Computed values

Within EAM (force field), Co3Ag in No. 187 is found to have an atomic volume of 12.8 Å³/atom.
SnSi11 in P3m1 was studied in DFT-PBEsol, where its unit-cell edge length a equals 3.900 Å, its c-axis lattice parameter equals 19.19 Å, its density ρ equals 2.810 g/cm3 and its average nearest-neighbor distance equals 2.365 Å.
Within SevenNet-l3i5 (machine-learned potential), CoAl3 in No. 221 is found to have a Hill-averaged shear modulus GH of 45.90 GPa, a modulus of elasticity (Hill average) of 123.0 GPa, an elastic tensor component C11 of 181.4 GPa, an elastic tensor component C12 of 101.4 GPa, an elastic tensor component C44 of 50.32 GPa and a Poisson's ratio νH in the Hill approximation of 0.340.
SrHfTa2O8 in No. 8 was studied in DFT-PBEsol, where its atomic volume equals 13.5 Å³/atom.
BaSrHf2O6 in No. 44 was studied in HSE06@PBE, where its computed band gap equals 5.66 eV.
MoWRu4Co2 in No. 187 was studied in DFT-PBE, where its computed band gap equals 0.00 eV.
FePtPd2Ni4 in No. 99 was studied in EAM (force field), where its Hill-averaged shear modulus GH equals 56.88 GPa, its modulus of elasticity (Hill average) equals 153.9 GPa, its elastic tensor component C11 equals 226.1 GPa, its elastic tensor component C12 equals 140.4 GPa, its elastic tensor component C13 equals 158.3 GPa and its elastic tensor component C33 equals 198.5 GPa.
HfZrNb2O8 in No. 115 was studied in DFT-PBE, where its density ρ equals 7.301 g/cm3, its average nearest-neighbor distance equals 2.055 Å, its unit-cell edge length a equals 3.586 Å, its c-axis lattice parameter equals 10.32 Å and its average nearest-neighbor distance at the 4-coordinate Nb site equals 2.043 Å.